Simulation summary

Ga4PAsBiSb (space group No. 6)
functional: vdW-DF3-opt2
remark: doubtful: it includes the strain energy of another functional's geometry
ΔH_f: -0.1 eV atom⁻¹

TaCu2 (space group No. 227), +0.8% biaxial strain in the (110) plane
functional: ADP (force field)
volume: 14 Å^3/atom

Cs2CaMn2Te4 (space group No. 12), +0.8% biaxial strain in the (010) plane
functional: DFT-r2SCAN
first-shell Te bond distance (max.): 2.796 Å
out-of-plane strain ε_⊥ for the (010) orientation: -0.480 %

1T-PdS2
functional: HSE06+D3(BJ)
near-Fermi-level density of states (DOS, window half-width ≈ 0.2 eV): 0.178 states/eV per atom
⟨v_F⟩: 3.863 10⁵ m/s

C14H8Se2 (space group No. 61)
functional: rVV10
calculated minimum vertical band gap: 2.392 eV

C7H5NO5 (space group P-1), -1.6% biaxial strain in the (100) plane
functional: DD-r2SCANH
calculated minimum vertical band gap: 5.151 eV

AlSnTe3 (space group No. 162), on the lattice of AlGeTe3
functional: r2SCAN+D3(BJ)
m_h* (harmonic average over directions): 0.461 m_0

ThCuNO (space group No. 129)
functional: DFT-r2SCAN
average electron effective mass: 0.33 m_0

PSF3 (space group No. 31), at 8 GPa
functional: r2SCAN+D3(BJ)
m_h* (harmonic average over directions): 1.348 m_0

Mo2As2P (space group No. 8)
functional: DFT-r2SCAN
volume: 17 Å^3/atom

BaPdAuGa (space group R3m)
functional: DFT-HSE06
lowest optical phonon frequency at Γ (imaginary shown as negative): 54.99 1/cm

Cd3Zn5S4Se4 (space group No. 156), at 4 GPa
functional: DFT-PBEsol
calculated minimum vertical band gap: 0.795 eV

Sc3ZnN (space group No. 63)
functional: DFT-r2SCAN
theoretical density: 4.184 g cm⁻³
avg. NN distance r_NN: 2.366 Å
lattice parameter a: 3.295 Å
cell length b: 11.80 Å
c-axis lattice parameter: 8.746 Å
average nearest-neighbor distance at the 6-coordinate N site: 2.240 Å

MoCo3Si5 (space group No. 156)
functional: r2SCAN+rVV10
calculated bandgap: 0.0 eV

51R-SiC (space group R3m), +2.4% uniaxial strain along [0001]
functional: GFN1-xTB (tight binding)
calculated minimum vertical band gap: 2.997 eV
experiment: unstrained SiC (3C, F-43m): smallest direct gap = 5.8 eV (X5v-X1c critical point transition, assigned with band calculation, reflectivity)

ZrSPo (space group No. 62), +3% uniaxial strain along [100]
functional: rVV10
E_strain: 5.511 meV atom⁻¹
longitudinal stress in uniaxial tension (+) or compression (−): 2.019 GPa

ScCuOS (space group No. 166)
functional: DFT-r2SCAN
m_h* (harmonic average over directions): 0.852 m_0

NaZrPO5 (space group No. 15)
functional: BLYP
average electron effective mass: 1.43 m_0

BaSb3 (space group No. 14), -3.6% biaxial strain in the (001) plane, other dimensions held
functional: DFT-HSE06
avg. NN distance r_NN: 2.970 Å
shortest center-to-vertex distance in the Ba coordination polyhedron: 3.477 Å
first-shell Ba bond distance (max.): 3.767 Å

Mg2CdZnTe4 (space group No. 121)
functional: PBEsol+D3
volume: 31 Å^3/atom

TaGe2 (space group P4/nmm)
functional: DFT-r2SCAN
bulk elastic modulus: 157 GPa

AgCrP2S6 (space group No. 13), -2.4% uniaxial strain along [001]
functional: HSE12s
remark: not the ground state
maximum local spin moment: 3.105 μB

Hg2Zn5S7 (space group No. 119), -1% biaxial strain in the (001) plane
functional: Stillinger-Weber (force field)
volume: 21 Å^3/atom

Mg3BN3 (space group P4/mmm), +2% biaxial strain in the (001) plane, other dimensions held
functional: DFT-r2SCAN
median ħω of optical transitions: 7.635 eV
E_strain: 7.506 meV atom⁻¹
average of the two in-plane principal stresses (tension taken as positive): 5.663 GPa

NiB2SiO6 (space group No. 148)
functional: DFT-r2SCAN
magnetic moment per atom: 0.2 Bohr magnetons per atom

CHN (space group No. 107), at 4 GPa
functional: r2SCAN+D3(BJ)
volume: 10 Å^3/atom

HgIn2O4 (space group No. 227)
functional: BEEF-vdW
volume: 15 Å^3/atom

β-NiC2O4
functional: WC
magnetic moment per atom: 0.0 Bohr magnetons per atom

YMn2SnSi (space group No. 107)
functional: rMS-RPBEl
remark: not the ground state
near-Fermi-level density of states (DOS, window half-width ≈ 0.2 eV): 0.532 states/eV per atom
DOS spin polarization near E_F: -40.59 %
maximum local spin moment: 2.366 μB

Zr6CuSn (space group No. 200)
functional: OFR2
ΔH_f: -0.2 eV atom⁻¹

Mg3WO6 (space group No. 146)
functional: DFT-r2SCAN
ΔH_f: -2.8 eV atom⁻¹

NaLi2CrO4 (space group No. 121)
functional: DFT-HSE06
calculated bandgap: 2.2 eV